TASK gives tetragonal sodium manganese arsenide (NaMnAs) [P4/nmm, #129] (remark: not the ground state) a computed bandgap of 0.0 eV.
r²SCAN+D3(BJ) predicts that C12H12N2S2 [P-1] (at 3 GPa) has a computed bandgap of 2.3 eV.
DFT-r2SCAN predicts that AgPd2Zn [Fm-3m] (started as I4/mmm) has a computed bandgap of 0.0 eV.
vdW-DF-C09 gives rhombohedral calcium copper chloride (CaCuCl6) [R-3, #148] a computed bandgap of 0.0 eV.
DFT-HSE06 gives orthorhombic calcium gallium oxide (Ca2Ga2O5) [Ima2, #46] (+2% biaxial strain in the (001) plane) a computed bandgap of 3.6 eV.
GW (G0W0@r²SCAN) predicts that Hg2Cd4S3Se3 [P3m1] (-0.8% biaxial strain in the (0001) plane) has a computed bandgap of 0.8 eV.
DFT-HSE06 predicts that orthorhombic zinc hafnium oxide (ZnHfO3) [Pnma, #62] has a computed bandgap of 4.7 eV.
DFT-HSE06 gives tetragonal Mg2Pt9Ir intermetallic [P4/mmm, #123] a computed bandgap of 0.0 eV.